Calculated properties

At the scalar-relativistic LDA level, an isolated pair of neutral Rb and Re atoms (lowest electronic state found, relative to the separate atoms) (remark: not checked against measurements; lacks spin-orbit coupling, which matters here) shows an interaction energy (1.1 Å apart) of 141.8 eV, an interaction energy (1.2 Å apart) of 90.97 eV, an interaction energy (1.3 Å apart) of 58.99 eV, an interaction energy (1.4 Å apart) of 38.53 eV, an interaction energy (1.5 Å apart) of 25.04 eV and an interaction energy (1.6 Å apart) of 15.94 eV.

At the HSE06//r²SCAN+rVV10 level, the removal of one surface atom as H2O(g) on In2O3(111) (bixbyite phase, hydroxylated, 3.4 μ-OH/nm²) + 3.4 adsorbed HCl/nm² (1.78 nm² cell) (remark: not checked against measurements; a rebuilt layer, which a real surface needn't reach; an upper bound) shows a removal energy (at the easiest site found, with any ligands taken from the surface) of 0.69 eV.

At the harmonic transition-state theory on r²SCAN+rVV10//rev-vdW-DF2 level, the reaction CFO* → CF* + O* on Co(0001) (remark: the same calculation in rev-vdW-DF2 missed its lab check on barriers) shows a log10 of the forward rate constant in s⁻¹ (200 °C) of 3.4, a log10 of the forward rate constant in s⁻¹ (300 °C) of 5.0, a log10 of the forward rate constant in s⁻¹ (400 °C) of 6.1 and a log10 of the backward rate constant in s⁻¹ (300 °C, per site at unit coverages) of 2.8.

At the rev-vdW-DF2//PBE0-D3(BJ) level, the gas-phase reaction CH3CH(CH3)NCHCHNH → CH3CHCH3 + NHCHCHN (remark: not checked against measurements) shows a reaction enthalpy at 298 K of 316.3 kJ/mol.

According to optB88-vdW//rev-vdW-DF2, C2H5 adsorbed on the Ru(10-11) surface (remark: the same calculation in rev-vdW-DF2 missed its lab check) has a formation energy (against CH4(g) and H2(g)) of 0.61 eV.

According to r2SCAN, an In atom (bonded to 5 O; to 6 O without the defect; 2.59 Å from the defect) at an O vacancy (charge +2; the missing O was bonded to 4 In and 1 Zn; nearest metals Zn at 2.2 Å, In at 2.5 Å, In at 2.6 Å, In at 2.7 Å and In at 2.8 Å) in amorphous In-Zn oxide (In:Zn = 5:1) (remark: such values missed their lab check, which had only other elements; a learned potential made the glass) has a quadrupole coupling C_Q of ¹¹⁵In of -175 MHz and a field-gradient asymmetry η of 0.23.

At the r²SCAN+rVV10 level, the reaction F(g) → F(surface) on initially bare Al(110), after adsorbing 13.3 F per nm² (0.90 nm² cell) (remark: this method missed its lab check; a rebuilt layer, which a real surface needn't reach) shows a mean reaction energy (from zero up to this coverage) of -5.68 eV.

According to r²SCAN + Landauer transport, the Σ77 (8-23)[11-2] symmetric tilt grain boundary in bcc W (remark: this method missed its lab check; may not be converged) has a specific resistance of 1.52 fΩ m², a mean electron reflection probability of 56.7 % and a Landauer conductance per area of 0.3722 ×10¹⁵ S/m².

According to PBE0-D3(BJ)//ωB97X-D3(BJ), gaseous Mo(NtBu)(OH) (name: (tert-butylimido)(hydroxo)molybdenum) (remark: not checked against measurements) has a vertical ionization energy of 7.47 eV, an adiabatic ionization energy of 6.98 eV, a vertical electron affinity of 0.57 eV, an adiabatic electron affinity of 0.64 eV and an anion vertical detachment energy of 0.63 eV.

At the PBEsol level, orthorhombic antipolar ZrO2 (space group No. 61, Pbca) containing gallium on 3.12% and tantalum on 3.12% of its cation sites (stress-free, one quasi-random Zr30GaTaO64 cell) (remark: not checked against measurements) shows a calculated band gap (counting any defect levels) of 3.55 eV.

At the TASK level, D022 VAl3 (space group I4/mmm) (D022 structure) (remark: not checked against measurements) shows a Fermi surface area summed over both spins of 3.35 Å⁻², a mean Fermi velocity of 2.94 ×10⁵ m/s and a density of states at the Fermi level of 0.181 states/(eV atom).

At the r2SCAN level, an In atom (with a share of the trapped electrons; neighbours O at 2.15, 2.17, 2.28 and 2.40 Å; nearest metal In at 2.83 Å; 1.9 Å from the defect) at an O vacancy (charge 0; the missing O was bonded to 3 In; nearest metals In at 1.8 Å, In at 1.9 Å, In at 2.7 Å, Zn at 3.0 Å and Zn at 3.3 Å) in In-Zn-O in the amorphous phase (In:Zn at. ratio 1:1) (remark: a learned potential made the glass) shows a gain of s electrons in the atom's sphere (relative to the same atom without the defect) of 0.09.